With r²SCAN+U, we obtain for CuNi2PtO5 (P-1) a density ρ of 7.95 g cm⁻³ and an energy relative to competing phases of 86 meV atom⁻¹.

Calculations on V4AlC4 (I4/m) with r²SCAN yield a density ρ of 5.19 g cm⁻³, an energy relative to competing phases of 117 meV atom⁻¹, a cohesive energy of the solid of 6.32 eV/atom and a D(E$_F$) of 0.38 per eV per atom.

With r²SCAN, we obtain for the rubidium tin oxide Rb$_2$Sn$_2$O$_3$ (R$\bar{3}$m) a density ρ of 4.65 g cm⁻³, an energy relative to competing phases of -62 meV atom⁻¹ and a cohesive energy of the solid of 3.93 eV/atom.

With r²SCAN, we obtain for Ti$_4$O$_3$N$_2$ (C2/m) a density ρ of 5.07 g cm⁻³, an energy relative to competing phases of 94 meV atom⁻¹, a cohesive energy of the solid of 6.62 eV/atom and a D(E$_F$) of 0.42 per eV per atom.

Calculations on Sc$_3$Fe$_3$Si$_2$B (P$\bar{6}$2m) with r²SCAN yield a density ρ of 4.65 g cm⁻³, an energy relative to competing phases of 135 meV atom⁻¹, a cohesive energy of the solid of 5.09 eV/atom and a D(E$_F$) of 0.42 per eV per atom.

With r²SCAN, we obtain for the technetium manganese carbide TcMn$_2$C (Cmcm) a density ρ of 8.40 g cm⁻³, a cohesive energy of the solid of 5.07 eV/atom and a D(E$_F$) of 0.532 per eV per atom.

Calculations on the rhodium tin germanide Rh$_2$Sn$_6$Ge (P$\bar{3}$m1) with r²SCAN yield a density ρ of 7.51 g cm⁻³, an energy relative to competing phases of 62 meV atom⁻¹, a cohesive energy of the solid of 4.02 eV/atom and a D(E$_F$) of 0.26 per eV per atom.

Calculations on the barium zirconium niobium selenide BaZrNbSe$_5$ (P$\bar{1}$) with r²SCAN+rVV10 yield a density ρ of 5.67 g cm⁻³, an energy relative to competing phases of 62 meV atom⁻¹, a cohesive energy of the solid of 5.10 eV/atom and a D(E$_F$) of 0.18 per eV per atom.

Calculations on the potassium copper sulfide KCuS (P6$_3$/mmc) with r²SCAN+rVV10 yield a density ρ of 3.54 g cm⁻³, an energy relative to competing phases of 14 meV atom⁻¹ and a cohesive energy of the solid of 3.55 eV/atom.

With r²SCAN+rVV10, we obtain for the scandium tin oxide Sc$_2$Sn$_2$O$_5$ (P2$_1$/c) a density ρ of 5.13 g cm⁻³, an energy relative to competing phases of 54 meV atom⁻¹ and a cohesive energy of the solid of 6.06 eV/atom.

With r²SCAN+rVV10, we obtain for the nickel scandium selenide NiScSe (P$\bar{1}$) a density ρ of 5.58 g cm⁻³, an energy relative to competing phases of 69 meV atom⁻¹, a cohesive energy of the solid of 5.16 eV/atom and a D(E$_F$) of 0.54 per eV per atom.

Calculations on Zr5O3 (Pmc21) with r²SCAN yield a density ρ of 6.76 g cm⁻³, an energy relative to competing phases of 30 meV atom⁻¹, a cohesive energy of the solid of 6.81 eV/atom and a D(E$_F$) of 0.29 per eV per atom.

With r²SCAN, we obtain for IrAg intermetallic (P4/nmm) a density ρ of 15.87 g cm⁻³, an energy relative to competing phases of 188 meV atom⁻¹, a cohesive energy of the solid of 4.81 eV/atom and a D(E$_F$) of 0.49 per eV per atom.

Calculations on the nickel indium oxide Ni$_3$In$_2$O$_6$ (C2/m) with r²SCAN yield a density ρ of 6.81 g cm⁻³, an energy relative to competing phases of 112 meV atom⁻¹ and a cohesive energy of the solid of 4.62 eV/atom.

With r²SCAN+rVV10, we obtain for the gallium sulfide Ga$_3$S$_4$ (P2/c) a density ρ of 3.59 g cm⁻³, an energy relative to competing phases of 32 meV atom⁻¹ and a cohesive energy of the solid of 3.83 eV/atom.

With r²SCAN, we obtain for SrYGaTe4 (Pnma) a density ρ of 4.92 g cm⁻³, an energy relative to competing phases of 65 meV atom⁻¹ and a cohesive energy of the solid of 3.83 eV/atom.

With r²SCAN, we obtain for the calcium zinc fluoride CaZn$_2$F$_6$ (P$\bar{3}$1m) a density ρ of 4.06 g cm⁻³, an energy relative to competing phases of 17 meV atom⁻¹ and a cohesive energy of the solid of 4.27 eV/atom.

With r²SCAN+rVV10, we obtain for the bismuth iridium selenide Bi$_2$IrSe$_5$ (P2/m) a density ρ of 8.15 g cm⁻³, an energy relative to competing phases of 100 meV atom⁻¹, a cohesive energy of the solid of 3.60 eV/atom and a D(E$_F$) of 0.03 per eV per atom.

Calculations on Fe3MoO6 (Ia-3) with r²SCAN+U yield a density ρ of 5.48 g cm⁻³ and an energy relative to competing phases of 28 meV atom⁻¹.

Calculations on the ruthenium niobium oxide RuNb$_2$O$_6$ (Pbcn) with r²SCAN yield a density ρ of 6.25 g cm⁻³, an energy relative to competing phases of 82 meV atom⁻¹ and a cohesive energy of the solid of 6.39 eV/atom.

With r²SCAN+rVV10, we obtain for Ru2SO6 (P1) a density ρ of 5.02 g cm⁻³, an energy relative to competing phases of 64 meV atom⁻¹, a cohesive energy of the solid of 4.89 eV/atom and a D(E$_F$) of 0.21 per eV per atom.

With r²SCAN+U, we obtain for the bismuth manganese oxide Bi$_2$Mn$_2$O$_7$ (Fd$\bar{3}$m) a density ρ of 8.13 g cm⁻³ and an energy relative to competing phases of 60 meV atom⁻¹.

Calculations on the yttrium chromium niobium oxide YCrNbO$_6$ (Pc) with r²SCAN+U yield a density ρ of 5.41 g cm⁻³, an energy relative to competing phases of 39 meV atom⁻¹ and a D(E$_F$) of 0.11 per eV per atom.

Calculations on Sc2WO5 (C2/m) with r²SCAN yield a density ρ of 6.34 g cm⁻³, an energy relative to competing phases of 63 meV atom⁻¹ and a cohesive energy of the solid of 6.93 eV/atom.